First-principles data

Compound & Space group & Case & Functional & Remark & Result \\
\hline
hexagonal MnFeGe & - & uniaxially strained by +3% along [1$\bar{1}$00] & MACE-MPA-0 (machine-learned potential) & - & total energy per atom referenced to zero strain 3.941 meV per atom; uniaxial stress (tension positive) 2.919 GPa \\
W$_{2}$S$_{3}$Se & R3m, No. 160 & -3.6% (0001) biaxial strain, out-of-plane dimension fixed & rVV10 & - & total energy per atom referenced to zero strain 44.46 meV per atom; average of the two in-plane principal stresses (tension taken as positive) -11.12 GPa \\
lonsdaleite elemental silicon & - & -3.6% (11$\bar{2}$0) biaxial strain & SCC-DFTB (tight binding) & - & total energy per atom referenced to zero strain 36.14 meV per atom; average of the two in-plane principal stresses (tension taken as positive) -8.101 GPa \\
brookite titanium(IV) oxide & - & [001], [010] shear strain component = +1.12% & PET-OMAD-S (machine-learned potential) & - & total energy per atom referenced to zero strain 0.306 meV per atom; shear stress component 0.867 GPa \\
LaY$_{5}$As$_{6}$ & C2/m, No. 12 & +2% (010) biaxial strain, out-of-plane dimension fixed & PET-MAD-S 1.6 (machine-learned potential) & - & total energy per atom referenced to zero strain 10.51 meV per atom; average of the two in-plane principal stresses (tension taken as positive) 3.137 GPa \\
Hf$_{5}$Cd$_{4}$Al & P4/mmm, No. 123 & +1% (001) biaxial strain & HSE06 & doubtful & total energy per atom referenced to zero strain 1.094 meV per atom \\
La$_{2}$Pd$_{4}$GaAl$_{3}$ & P$\bar{4}$m2, No. 115 & uniaxially strained by -2.4% along [001] & PBEsol & doubtful & total energy per atom referenced to zero strain 1.325 meV per atom \\
SnGe2SiO8 & Cmmm & +1.6% uniaxial strain along [010], other dimensions held & MACE-MPA-0 (machine-learned potential) & - & total energy per atom referenced to zero strain 3.182 meV per atom; uniaxial stress (tension positive) 6.262 GPa \\